marcasite-type ruthenium diantimonide (Pnnm, orthorhombic), p-type transport by HSE06 + spin-orbit coupling => Seebeck coefficient at 600 K and a carrier concentration of 1e+18 cm⁻³ 478 μV/K, Seebeck coefficient at 600 K and a carrier concentration of 1e+19 cm⁻³ 405 μV/K, Seebeck coefficient at 600 K and a carrier concentration of 1e+20 cm⁻³ 237 μV/K, Seebeck coefficient at 600 K and a carrier concentration of 1e+21 cm⁻³ 113 μV/K